1. tetragonal Ga2SiS in I-42d: r²SCAN static dielectric constant ε_0 13.9